* AuPdSr2Sb2 [#187]: r²SCAN+rVV10 orbital-resolved DOS at E_F for Sr 4d (eV⁻¹ per Sr atom) 0.12, orbital-resolved DOS at E_F for Pd 4d (eV⁻¹ per Pd atom) 0.24, orbital-resolved DOS at E_F for Au 5d (eV⁻¹ per Au atom) 0.058, orbital-resolved DOS at E_F for Sb 5s (eV⁻¹ per Sb atom) 0.015, orbital-resolved DOS at E_F for Sb 5p (eV⁻¹ per Sb atom) 0.30
* Tl3O4 [#227]: DFT-r2SCAN E_form -0.74 eV atom⁻¹
* HfNiAs [P-6m2]: DFT-r2SCAN imaginary part of the dielectric constant due to interband transitions at 3 eV 12, imaginary part of the dielectric constant due to interband transitions at 5 eV 12
* In2GaBr3 [Immm]: DFT-HSE06 calculated minimum direct energy gap 1.61 eV, bandgap calculated with spin–orbit coupling (SOC) 1.54 eV